Simulation summary

When YGaO3 (C2/c) (600 K) is calculated with r2SCAN, the κ_lat is 3.0 W/mK, the κ_L (isotopically pure) is 3.0 W/mK, the lattice contribution to the thermal conductivity with 100 nm grains is 2.4 W/mK, the lattice component of thermal diffusivity is 1.0 mm²/s, the volumetric specific heat at constant volume is 2.89 MJ/(m³ K) and the anharmonic linewidth/frequency (heat-capacity-weighted, %) is 3.8.

We ran r2SCAN on YAsO3 (R3m) (300 K) and found that its κ_lat is 7.9 W/mK, its κ_L (isotopically pure) is 7.9 W/mK, its lattice contribution to the thermal conductivity with 100 nm grains is 4.5 W/mK, its lattice component of thermal diffusivity is 4.2 mm²/s, its volumetric specific heat at constant volume is 1.87 MJ/(m³ K) and its anharmonic linewidth/frequency (heat-capacity-weighted, %) is 2.2.

We ran r2SCAN on LuZnPO (R-3m) (600 K) and found that its κ_lat is 3.0 W/mK, its κ_L (isotopically pure) is 3.0 W/mK, its lattice contribution to the thermal conductivity with 100 nm grains is 2.3 W/mK, its lattice component of thermal diffusivity is 1.2 mm²/s, its volumetric specific heat at constant volume is 2.54 MJ/(m³ K) and its anharmonic linewidth/frequency (heat-capacity-weighted, %) is 4.5.

We ran r2SCAN on La3BeCrS7 (P63) (at 600 K) and found that its κ_lat is 1.3 W/mK, its κ_L (isotopically pure) is 1.3 W/mK, its lattice contribution to the thermal conductivity with 100 nm grains is 1.1 W/mK, its lattice component of thermal diffusivity is 0.74 mm²/s, its volumetric specific heat at constant volume is 1.80 MJ/(m³ K) and its anharmonic linewidth/frequency (heat-capacity-weighted, %) is 3.6.